compound & space group & case & functional & remark & result \\
\hline
structurally amorphous Ti$_{72}$Al$_{18}$O$_{10}$ & - & simulated melt quench, clamped nuclei & r2SCAN + Kubo-Greenwood on PBEsol geometries & this method missed its lab check on glasses; a learned potential made the glass & residual resistivity 210 μΩ cm \\
h-BN & - & V$_{N}$–C$_{B}$ complex, at the measured lattice, charge +1, spin 1/2, about C2v symmetry, nucleus: B with 3 N at 1.44 to 1.50 Å, 2.45 Å from the atom with the most spin, mean of 2 alike & r2SCAN on HSE06 geometries & - & quadrupole coupling eQVzz/h of ¹¹B 3.64 MHz; net spin on the atom (in its Voronoi cell) 0.008 electrons \\
4H-SiC & P6$_3$mc & O$_{i}$–Ti$_{Si}$ complex, 4H polytype, charge -1, spin 1/2, on the quasi-cubic site of Si, about Cs symmetry, nucleus: Ti with 1 O at 1.95 Å and 4 C at 2.03 to 2.08 Å, part of the defect and with the most spin & DFT-HSE06 & transition-metal guests' couplings missed their lab check; this charge is never the stable one; sensitive to the k-mesh; rough, as it's sensitive to the k-mesh; the orbital term is left out, and may be large & axial ⁴⁷Ti hyperfine coupling b (A∥ = a + 2b) -10.5 MHz \\
cubic Y$_2$O$_3$ & - & H$_{i}$–H$_{i}$ complex, charge -1, spin 1/2, about C3 symmetry, nucleus: Y with 6 O at 2.29 Å and 1 H at 2.49 Å, 2.49 Å from the atom with the most spin & PBEsol on HSE06 geometries & this charge is never the stable one; the isotropic part lacks core polarization & isotropic ⁸⁹Y hyperfine coupling a 4.99 MHz; axial ⁸⁹Y hyperfine coupling b (A∥ = a + 2b) -0.38 MHz \\